TiVCo2Bi2 [P-4m2] by PBEsol => elastic stiffness c13 86.48 GPa, elastic stiffness c33 236.3 GPa, elastic stiffness c44 32.96 GPa, largest local spin magnetic moment μ_spin 1.262 μB, Voigt-Reuss-Hill Poisson ratio ν_VRH 0.346, polycrystalline longitudinal sound velocity 4.422 km/s
AgGaGe5 [P4/mmm] by rev-vdW-DF2 => density of states within about 0.2 eV of the Fermi energy 0.399 states/eV per atom
Li5H4F [R-3m] by r2SCAN => lowest ω_opt(Γ) (< 0 if imaginary) 140.5 cm-1
Al2NP [Pmn21], biaxially strained by +1% in the (001) plane by PET-MAD-S 1.6 (machine-learned potential) => atomic volume 14.8 Å³/atom
MnCoSi4 [P4/mmm] by PBEsol => bulk modulus B_0 187 GPa
Mg3Rh2CuIn3 [P-62m] by PBEsol => atomic volume 17.2 Å³/atom
YRhCoP2 [I-4m2] by PBEsol (remark: not the ground state) => E_form -1.12 eV atom⁻¹
MgCd2Zn2S5 [Imm2], biaxially strained by +1% in the (001) plane by HSEsol => theoretical bandgap 2.72 eV
BeMgCd2Te3Se [Cm] by r2SCAN => average distance d_avg from Te to the 4 nearest atoms 2.726 Å, average distance d_avg from Se to the 4 nearest atoms 2.578 Å
SrPt5 [P6/mmm], biaxially strained by +2.4% in the (10-10) plane by LAK => density of states within about 0.2 eV of the Fermi energy 0.593 states/eV per atom
Hf2ZrSeS5 [Cm] by GW (G₀W₀@r2SCAN) => theoretical bandgap 1.72 eV
Hf3NbS8 [P-3m1] by rVV10 => density of states within about 0.4 eV of the Fermi energy 0.347 states/eV per atom, modulus of rigidity (Hill average) 26.75 GPa, aggregate Young's modulus Y (VRH) 65.83 GPa, elastic stiffness c11 136.9 GPa, elastic stiffness c12 25.18 GPa, elastic stiffness c13 11.63 GPa
Mg2GeO4 [I-42d] by PBEsol => elastic stiffness c44 58.92 GPa, highest Γ-point phonon frequency of the simulation cell 754.9 cm-1, Voigt-Reuss-Hill Poisson ratio ν_VRH 0.283
Mn2IrGe [P4/mmm] by r2SCAN+SOC => density of states within about 0.2 eV of the Fermi energy 0.436 states/eV per atom, largest local spin magnetic moment μ_spin 3.634 μB, maximum absolute site-resolved orbital moment m_orb 0.027 μB
NaHgBiF6 [P3] by vdW-DF3-opt1 => atomic volume 13.0 Å³/atom
β-GaS, shear strain of +1.2% between the [1-100] and [0001] directions by evGW0@r2SCAN => theoretical minimum direct band gap 3.372 eV [expt.: unstrained GaS (hexagonal layered, P63/mmc): smallest direct gap = 3.1 eV]
Mg2InN [R-3m] by PBEsol => atomic volume 16.8 Å³/atom
Cs2RbScF6 [Fm-3m], lattice fixed to that of Cs2RbAlF6 by GW (G₀W₀@r2SCAN) => theoretical bandgap 10.74 eV
VIn3O4Cl4 [Fmm2] by r2SCAN0 => largest local spin magnetic moment μ_spin 1.672 μB
Mg3Sc3Au2 [P-62m] by r2SCAN+rVV10 => density of states within about 0.2 eV of the Fermi energy 0.744 states/eV per atom
Ag2TlBiCl6 [R3], (0001) biaxial strain, ε_∥ = +3%, ε_⊥ = 0 by PBEsol => strain energy E_s 9.139 meV/atom, mean in-plane stress (negative in compression) 1.650 GPa
AlClIBr [P1] by r2SCAN+D3(BJ) (remark: doubtful) => average electron effective mass 0.98 mₑ
Cu3S2 [R32] by vdW-DF3-opt2 => density of states within about 0.4 eV of the Fermi energy 0.728 states/eV per atom
ScAuCo4 [F-43m] by HSE06 (remark: doubtful: the run may have ended in a false, metastable or unconverged electronic or spin state; without LO-TO splitting) => maximum zone-center phonon frequency (no LO-TO splitting) 316 cm-1
MnFeGa2 [Fm-3m] by HSE06 => density of states within about 0.2 eV of the Fermi energy 0.323 states/eV per atom, spin polarization near the Fermi level -21.41 %, largest local spin magnetic moment μ_spin 4.051 μB
VTaNbC3 [P4mm] by r2SCAN => density of states within about 0.4 eV of the Fermi energy 0.435 states/eV per atom
YLuCu2Te4 [P2/m] by PET-OMat-S (machine-learned potential) => atomic volume 28.0 Å³/atom
nine-layer rhombohedral BaRuO3, uniaxially strained by -3.6% along [11-20] by optB88-vdW => strain energy E_s 8.927 meV/atom, applied uniaxial stress (σ > 0 for tension) -5.578 GPa
In4NPAs2 [I-4] by PET-OMat-S (machine-learned potential) => atomic volume 24.7 Å³/atom
GeSiC [P3m1], uniaxially strained by -3% along [0001] by PBEsol (remark: without LO-TO splitting) => maximum zone-center phonon frequency (no LO-TO splitting) 767 cm-1
Zr4Nb3 [I4/mmm], on the lattice of Ta4Nb3 by r2SCAN => lowest ω_opt(Γ) (< 0 if imaginary) 55.47 cm-1
YAu4CuGa2 [P4/mmm] by AM05 (remark: doubtful: it includes the strain energy of another functional's geometry) => E_form -0.36 eV atom⁻¹